Computed values

Within GGA-PBE, tetragonal CrBaSb2 (space group I4/mmm) (uniaxial strain ∥ [100]: +1.2%) is found to have a volume of 30.4 Å³/atom.
MnHgPI (space group P3m1) was studied in PET-OMat-S (machine-learned potential), where its energy of formation equals -0.07 eV/atom.